Simulation summary

- [Ge(C₄H₅O₅)(OH)₃]⁰(aq), tetrahedral, singlet, ligand bound by 1 alcohol O, protonated at carboxyl O ×2; ligand, in any protonation state: L-malate: ωB97M-V/SMD//B3LYP-D4 with no outer waters Wiberg bond order from Ge to the ligand's alcohol O 0.71, lowest Wiberg bond order from Ge to hydroxide 0.75, highest Wiberg bond order from Ge to hydroxide 0.78